When the Nb_W defect in rhombohedral WSi4C5 (R3m) (1 in 4) is calculated with r2SCAN+SOC, the density of states within about 0.4 eV of the Fermi level is 0.195 states/eV per atom.

When a (10-10) slab of trigonal MgRh3In2 (P-3m1) (3.9 Å film) is calculated with HSE06, the computed band gap is 0.00 eV.

We ran PBEsol on monoclinic Rb2Na3Br5 (C2/m) (remark: without LO-TO splitting) and found that its top optical phonon is 187 cm-1.

When monoclinic Hf2Nb3C5 (C2/m) is calculated with r²SCAN, the lattice constant a is 5.559 Å, the lattice constant b is 3.210 Å and the lattice constant c is 13.25 Å.

When the Cl_O defect in monoclinic Rb2BaO2 (C2/m) (1 in 14) is calculated with SevenNet-l3i5 (machine-learned potential), the substitution energy is -1.14 eV.

When Ti2Pd2Sn (R-3m) is calculated with r²SCAN, the volume is 16.6 Å³/atom.

When a (010) slab of orthorhombic Sc2HfNiCu2Al3 (Amm2) (12.0 Å film) is calculated with r2SCAN+rVV10, the work function is 3.66 eV.

We ran PBEsol on Sb substituting for Pt in CaPt2O4 (P42/mmc) (1 in 8) and found that its density of states within about 0.4 eV of the Fermi level is 0.546 states/eV per atom.

When Si substituting for Zn in wurtzite ZnS (P63mc) (1 in 18) is calculated with HSE06, the computed widest gap near the Fermi level is 1.892 eV and the computed gap between filled and empty levels is 1.892 eV. Experiment gives undoped ZnS (2H, P63mc) a band gap of 3.91 eV (2 K, gap at Gamma).

We ran HSE06 on a (001) slab of orthorhombic Ta2Ti3C5 (Immm) (7.7 Å film) and found that its computed band gap is 0.00 eV.

When the neutral Cu_Ti defect (6-fold site) in monoclinic Ti10CuSb5 (C2) (32-atom cell, from the pure elements) is calculated with PBEsol, the defect formation energy is 1.40 eV.

We ran r²SCAN on the neutral Vac_Sr defect in monoclinic Sr2HfPtO6 (C2/m) (30-atom cell) (remark: doubtful: the moment doesn't fit the electron count, so bands are partly filled on this k-mesh) and found that its net spin moment of the cell is 1.655 μB and its largest spin moment on one atom is 0.249 μB.

When the (100) surface of Rh3In (I4/mmm) (3.9 Å film) is calculated with r²SCAN, the mean distance to the nearest neighbour is 2.633 Å, the distance between the film's outermost nuclei is 2.778 Å and the shortest distance between two atoms is 2.582 Å.

We ran LDA on Ag substituting for Sn in L12 Ni3Sn (Pm-3m) (1 in 8) (remark: doubtful: it includes the strain energy of another functional's geometry) and found that its substitution energy is 2.18 eV.

We ran PET-MAD-S 1.6 (machine-learned potential) on a (010) slab of orthorhombic Pt3In2Sb (Cmcm) (10.6 Å film) and found that its surface energy is 0.98 J/m2.

When the P_N defect (next to 6 V) in rhombohedral Ti2V2CN3 (R-3m) (1 in 12) is calculated with PBEsol, the density of states within about 0.4 eV of the Fermi level is 0.437 states/eV per atom, the spin polarisation near the Fermi level is 7.63 %, the net spin moment of the cell is 1.582 μB and the largest spin moment on one atom is 0.603 μB.